Computed values

formula  space group  system  method  remark  result
amorphous SiO2 with a surface OH concentration of 4.1 per nm²  -  reaction O-H* + O-Fe(C5H5)* → (O)2Fe* + CpH (later ligand exchange; following O-H* + FeCp2 → O-Fe(C5H5)* + CpH; the grafted Fe is bonded to one O and one OH of the surface), 1.45 nm² supercell  r²SCAN+rVV10  not checked against measurements; may be largely strain; one patch of a glass that a learned potential made; the path was followed in a higher electronic state  reaction energy (to the adsorbed products, before desorption) -0.19 eV; desorption energy of the gaseous product 1.55 eV
fluorinated rutile SnO2(110) surface with F coverage of 9.3 nm⁻²  -  ligand transfer F* + AlCl2(CH3) → Cl* + AlFCl(CH3), which hands Cl to a top Sn atom (originally bonded to 5 O and 1 F), 1.29 nm² supercell  r²SCAN+rVV10  not checked against measurements; sensitive to the slab's thickness  adsorption energy before reaction (negative if bound) -1.39 eV; reaction energy (from the separated reactants to the adsorbed products, before desorption) -1.77 eV; reaction energy (from the separated reactants to the separated products, in the surface's lowest form found) -0.46 eV
initially bare Ge(100), with buckled dimers (p(2×2)), then modified (added F: 1.6 per nm²)  -  recoil ejection of GeF from the surface, kick along the outward normal to the group GeF as a whole, which has 3 Ge-Ge bonds to the surface and whose Ge lies 1.68 Å below the highest atom, 1.28 nm² cell at 0 K  HSE06 on r²SCAN geometries  the same calculation in r2SCAN missed its lab check on differences between elements' cohesive energies  frozen-atom removal energy (to take neutral GeF far away with every atom frozen) 4.70 eV
wurtzite GaN with Mg on 4.17% of the cation sites and Ta on 2.08% of the cation sites  -  stress-free, one quasi-random Ga45Mg2TaN48 cell, uniform polarization reversal through the layered hexagonal structure  GGA-PBEsol  the same calculation in r2SCAN+rVV10 missed its lab check; real films switch at far lower fields  intrinsic coercive field from the path's steepest slope (forward) 35.9 MV/cm; intrinsic coercive field from the path's steepest slope (backward) 36.0 MV/cm
bare MgO(100) surface  -  surface O atom (bonded to 3 Mg, and to Al of the adsorbate; 0.3 Å above the adsorbate-free surface's top heavy atom) beside the adsorbed product of the step AlMe3 → AlMe2* + Me*, adsorbed at a surface density of 0.71 × 10¹⁴ per cm²  r²SCAN on r²SCAN+rVV10 geometries  the product may have lower forms  Bader charge of O (ground state) -1.70 e; Bader charge of O (with the core hole, counting its charge) -0.98 e
AlN  -  Ti on the Al site next to Ca on the Al site, charge +1, spin 1/2, about C1 symmetry, nucleus: N with 4 Al at 1.85 to 1.90 Å, 2.77 Å from the atom with the most spin  DD-PBE0 on HSE06 geometries  -  isotropic ¹⁴N hyperfine coupling a 4.11 MHz; axial ¹⁴N hyperfine coupling b (A∥ = a + 2b) 3.71 MHz; quadrupole coupling eQVzz/h of ¹⁴N -0.10 MHz; net spin on the atom (in its Voronoi cell) 0.064 electrons
aqueous [Ru(C6H18N4)(H2O)2]³⁺  -  octahedral, doublet, ligand bound by 4 amine N; ligand, in any protonation state: triethylenetetramine  ωB97M-V/SMD//B3LYP-D4 with no outer waters  -  intrinsic atomic orbital charge on Ru 1.23 e; intrinsic atomic orbital charge on the triethylenetetramine ligand 1.36 e; mean intrinsic atomic orbital charge per water ligand 0.21 e; intrinsic atomic orbital charge on the most positive H 0.450 e; spin population on Ru 1.00
ordered Hf0.5Zr0.5O2  Cmmm  interstitial Au atom  HSE  -  distance from the Au atom to its nearest neighbour, O (charge +5) 1.96 Å; distance from the Au atom to its nearest neighbour, O (charge +3) 1.96 Å; distance from the Au atom to its nearest neighbour, O (charge +1) 2.00 Å; distance from the Au atom to its nearest neighbour, O (charge -1) 2.34 Å
first transition state in the aqueous cleavage of the Ti-N bond of TiF3-NH2 (a cluster model of the oxidised surface of a nitride of Ti) by HF with H3O⁺  -  3 further explicit waters, etchant at 1 mol/L, its parts already together, a path on which the metal first binds the new group; at this point: Ti-F forms and H transfer  B3LYP-D4/C-PCM  -  magnitude of the imaginary frequency 101 cm-1; Ti-F distance (forming bond) 2.540 Å
Ta2C  P-3m1  Be migration by the vacancy mechanism, on Ta's site, paired with a vacancy of Ta  optB86b-vdW on r²SCAN geometries  the same calculation in r2SCAN missed its lab check  activation energy of diffusion at a fixed vacancy concentration 2.24 eV
Sc in place of one Ta atom 0.9 Å below the N-terminated ε-TaN(10-11) surface  -  -  BEEF-vdW on rescaled rev-vdW-DF2 geometries  the same calculation in rev-vdW-DF2 missed its lab check on pure metals  substitution energy (Sc taken from solid Sc, Ta returned to solid Ta) -1.14 eV; segregation energy (from the like site 3.3 Å deep, negative if this site is favored) -0.67 eV
Mo3Al  Pm-3n  vacancy-mediated migration of Os, Mo-site substitutional–vacancy pair, vacancy also on the Mo site  r²SCAN  not checked against measurements; an upper bound; activation energies built on it missed their lab check  migration barrier (along [100]) 3.51 eV; upper bound on the migration barrier (in all three dimensions) 3.59 eV; top of the highest hop in which the guest moves (above the lowest guest-vacancy pair) 2.52 eV